| crystal | symmetry | method | remark | result |
|---|---|---|---|---|
| InSiTe3 | No. 148 | LDA | - | average volume per atom 29.8 Å3/atom |
| CuAg2 | No. 140 | PBEsol | without LO-TO splitting | highest optical phonon frequency at Γ 281 1/cm |
| LaY2Si6 | No. 191 | PBEsol | - | bulk modulus K 90 GPa |
| beta-elemental tin | No. 141 | optB88-vdW | - | average DOS within approximately ±0.2 eV of the Fermi level 0.510 states/eV per atom; average Fermi velocity 12.02 10⁵ m/s |